Computed values

According to HSE06, a complex of the F interstitial and a Ge-for-Si substitution (Fᵢ–Ge_Si) in α-quartz silica (space group P3₂21, #154) (charge 0, spin 1/2, about C1 symmetry, nucleus: O with 1 Si at 1.67 Å and 1 Ge at 1.97 Å, with the most spin) (remark: HSE06, which gave the structure, may spread the hole too far) has a principal component of A(¹⁷O) with the smallest absolute value of 68.2 MHz, an oxygen-17 hyperfine interaction tensor eigenvalue with the middle absolute value of 69.2 MHz, a principal component of A(¹⁷O) with the largest absolute value of -283 MHz and a core contribution to the ¹⁷O Fermi contact term of 99.2 MHz.